Simulation summary

With HSE06-D3(BJ) on r2SCAN+rVV10 geometries, we obtain for a parallel bilayer of GaSe-type AlS on PtS2 in AbC CaaC stacking (atomic planes listed from the bottom, A/B/C for anions, layers strained to share one in-plane unit cell) (remark: not checked against measurements; sensitive to the layer spacing, which this method didn't relax) an energy relative to AbC AbbA stacking of 110.18 meV per unit cell.

Calculations on a parallel bilayer of GaSe-type AlSe on PtSe2 midway between AbC AbbA and AbC BccB stacking (atomic planes listed from the bottom, A/B/C for anions, layers strained to share one in-plane unit cell) with optB86b-vdW (remark: not checked against measurements; sensitive to the choice of valence shells) yield an energy relative to AbC AbbA stacking of 18.03 meV per unit cell and an interlayer spacing between the facing atomic planes of 3.249 Å.